benzene adsorbed on amorphous SiO2 with 4.1 Si-CH3 per nm², coverage 0.69 per nm², intact | HSE06-D3//r2SCAN+rVV10 (remark: not checked against measurements; one small patch, and a learned potential made the glass) | adsorbate binding energy E_b (more negative = stronger binding): -0.71 eV
atomic F adsorbed on Si(111), with one Cl on each top Si atom, coverage 0.87 per nm² | HSE06-D3//r2SCAN+rVV10 (remark: not checked against measurements; a bond of the surface opens) | adsorbate binding energy E_b (more negative = stronger binding): -2.62 eV | energy of adsorption from half an isolated F2 molecule: -1.84 eV
CF3COOH/hydroxylated m-HfO2(-111), OH density 2.3 nm⁻² terminal and 2.3 nm⁻² bridging, undissociated, 0.76 molecules/nm² | r2SCAN+rVV10 (remark: not checked against measurements; at best metastable, as a reacted form is lower in r2SCAN+rVV10; a bond of the surface opens) | adsorbate binding energy E_b (more negative = stronger binding): -1.92 eV
SiH(NMe2)3 adsorbed on Ru(0001), with a quarter layer of O in hcp hollows (2×2), undissociated, 0.99 molecules/nm² | r2SCAN+rVV10 (remark: not checked against measurements; at best metastable, as a reacted form is lower in r2SCAN+rVV10) | adsorbate binding energy E_b (more negative = stronger binding): -1.88 eV
MoBr3 adsorbed on Si-terminated t-MoSi2(112) | r2SCAN+rVV10//rev-vdW-DF2 (remark: the same calculation in rev-vdW-DF2 missed its lab check) | adsorption energy ΔE_ads (exothermic negative): -5.07 eV | energy of formation from Mo(s), HBr(g) and H2(g): -4.63 eV
Hf(NEt2)4 adsorbed on amorphous Al2O3 with 7.2 OH per nm², undissociated, 0.45 molecules/nm² | ωB97M-V//r2SCAN+rVV10 (remark: not checked against measurements; one small patch, and a learned potential made the glass; the surface is metastable, as it has a lower form; at best metastable, as a reacted form is lower in r2SCAN+rVV10) | adsorbate binding energy E_b (more negative = stronger binding): -1.55 eV
BH3 on (CH3)3CN-precovered Mo(110) (2.9 (CH3)3CN/nm²), surface cell area 1.75 nm² | r2SCAN+rVV10//rev-vdW-DF2 (remark: the same calculation in rev-vdW-DF2 missed its lab check on clean surfaces) | adsorption energy ΔE_ads (exothermic negative): -3.11 eV
Ta(NtBu)(NEt2)3 adsorbed on hydroxylated anatase TiO2(001), with 4.7 terminal OH per nm², undissociated, 0.39 molecules/nm² | ωB97M-V//r2SCAN+rVV10 (remark: not checked against measurements; the real surface's reconstruction is left out; at best metastable, as a reacted form is lower in r2SCAN+rVV10) | adsorbate binding energy E_b (more negative = stronger binding): -1.39 eV